When Cr₂VSe₄ in C2/m is calculated with DFT-r2SCAN, the one-dimensional r.m.s. amplitude of vibration of chromium atoms at 0 K is 0.043 angstrom, the one-dimensional r.m.s. amplitude of vibration of vanadium atoms at 0 K is 0.045 angstrom and the one-dimensional r.m.s. amplitude of vibration of selenium atoms at 0 K is 0.040 angstrom.

We ran r2SCAN+rVV10 on CsAgNpS₃ in Cmcm and found that its one-dimensional r.m.s. amplitude of vibration of cesium atoms at 0 K is 0.047 angstrom, its one-dimensional r.m.s. amplitude of vibration of silver atoms at 0 K is 0.045 angstrom, its one-dimensional r.m.s. amplitude of vibration of neptunium atoms at 0 K is 0.030 angstrom and its one-dimensional r.m.s. amplitude of vibration of sulfur atoms at 0 K is 0.052 angstrom.

We ran DFT-r2SCAN on AgAlGe2O6 in C2/c and found that its one-dimensional r.m.s. amplitude of vibration of silver atoms at 0 K is 0.052 angstrom, its one-dimensional r.m.s. amplitude of vibration of aluminum atoms at 0 K is 0.046 angstrom, its one-dimensional r.m.s. amplitude of vibration of germanium atoms at 0 K is 0.037 angstrom and its one-dimensional r.m.s. amplitude of vibration of oxygen atoms at 0 K is 0.062 angstrom.

When AgNiAlF₆ in P-31c is calculated with r2SCAN+U, the one-dimensional r.m.s. amplitude of vibration of silver atoms at 0 K is 0.047 angstrom, the one-dimensional r.m.s. amplitude of vibration of nickel atoms at 0 K is 0.044 angstrom, the one-dimensional r.m.s. amplitude of vibration of aluminum atoms at 0 K is 0.048 angstrom and the one-dimensional r.m.s. amplitude of vibration of fluorine atoms at 0 K is 0.063 angstrom.

When Ca₄MgSi₂N₆ in Fddd is calculated with DFT-r2SCAN, the one-dimensional r.m.s. amplitude of vibration of calcium atoms at 0 K is 0.050 angstrom, the one-dimensional r.m.s. amplitude of vibration of magnesium atoms at 0 K is 0.054 angstrom, the one-dimensional r.m.s. amplitude of vibration of silicon atoms at 0 K is 0.041 angstrom and the one-dimensional r.m.s. amplitude of vibration of nitrogen atoms at 0 K is 0.057 angstrom.

We ran r2SCAN+rVV10 on Tl₂Nb₃Br₉ in C2/m and found that its one-dimensional r.m.s. amplitude of vibration of thallium atoms at 0 K is 0.048 angstrom, its one-dimensional r.m.s. amplitude of vibration of niobium atoms at 0 K is 0.037 angstrom and its one-dimensional r.m.s. amplitude of vibration of bromine atoms at 0 K is 0.049 angstrom.

We ran r2SCAN+rVV10 on CsOsH₂Br₈ in P-1 and found that its one-dimensional r.m.s. amplitude of vibration of cesium atoms at 0 K is 0.054 angstrom, its one-dimensional r.m.s. amplitude of vibration of osmium atoms at 0 K is 0.037 angstrom, its one-dimensional r.m.s. amplitude of vibration of hydrogen atoms at 0 K is 0.167 angstrom and its one-dimensional r.m.s. amplitude of vibration of bromine atoms at 0 K is 0.056 angstrom.

We ran DFT-r2SCAN on Mg3Al2N4 in C2/c and found that its one-dimensional r.m.s. amplitude of vibration of magnesium atoms at 0 K is 0.052 angstrom, its one-dimensional r.m.s. amplitude of vibration of aluminum atoms at 0 K is 0.042 angstrom and its one-dimensional r.m.s. amplitude of vibration of nitrogen atoms at 0 K is 0.052 angstrom.